Calculated properties

r²SCAN+SOC run on Ti₄AuSiN₂ in P6̄m2 finished: electronic DOS in a window of about ±0.2 eV centered on the Fermi energy = 0.431 states/eV per atom
HISS run on TiZnB in P3̄m1 finished: electronic DOS in a window of about ±0.2 eV centered on the Fermi energy = 0.241 states/eV per atom
r2SCAN meta-GGA run on In2GaSb3 in P3m1 finished: D_calc = 5.550 g/cm3, mean NN distance = 2.748 Å, a-axis lattice constant = 4.542 Å, unit-cell edge length c = 22.26 Å, average nearest-neighbor distance at the 4-coordinate Sb site = 2.783 Å
r2SCAN meta-GGA run on AuNiSb in F4̄3m finished: a-axis lattice constant = 6.032 Å, D_calc = 11.42 g/cm3, mean NN distance = 2.612 Å
PET-MAD-S 1.6 (machine-learned potential) run on Sn₅GeSi₄C₂ in Cm, -2% biaxial strain in the (001) plane finished: cell volume per atom = 21 Å³ per atom
DFT (PBEsol) run on Sc₃GaAl₃Ge₂ in P6̄2m (remark: without LO-TO splitting) finished: highest phonon wavenumber at q = 0 (without LO–TO splitting) = 303 cm-1
OFR2 run on Ca2AgAl7 in P-4m2 finished: electronic DOS in a window of about ±0.2 eV centered on the Fermi energy = 0.188 states/eV per atom
r2SCAN meta-GGA run on ZnCd₂S₂Se in Imm2 (remark: without LO-TO splitting) finished: highest phonon wavenumber at q = 0 (without LO–TO splitting) = 297 cm-1
HSEsol run on Pb4HgS3Se2 in I4mm finished: cell volume per atom = 26 Å³ per atom
PET-OMAD-S+D3(BJ) (machine-learned potential) run on zinc sulfide (ZnS) in P3m1, -1% biaxial strain in the (10-10) plane finished: strain energy = 1.629 meV per atom, avg. in-plane stress (+ = tension) = -1.407 GPa
HSE06 hybrid DFT run on TaWAu₈ in Cmmm finished: formation energy = 0.1 eV/atom
PET-MAD-S 1.6 (machine-learned potential) run on HgZrF₆ in R3̄ (remark: doubtful: it relaxed to a cell whose proportions differ from the given one's by over 8%) finished: bulk elastic modulus = 10 GPa
r2SCAN meta-GGA run on Ta₂Mo₂CN in Imm2 finished: cell volume per atom = 13 Å³ per atom
r2SCAN meta-GGA run on V2CuC in R3m, on the lattice of V2RhC finished: basal-plane resistivity due to electron-phonon scattering at 300 K = 61.48 μΩ-cm, ρ_ph(300 K) along c = 62.78 μΩ-cm, e-ph coupling constant = 0.915, mean free path of electrons at 300 K = 1.593 nm
HSE06 hybrid DFT run on PbGe5 in P63mc (remark: doubtful: it includes the strain energy of another functional's geometry) finished: formation energy = 0.2 eV/atom
DFT (PBEsol) run on LiAl₂BiO₆ in R3 finished: average electron effective mass = 0.36 m₀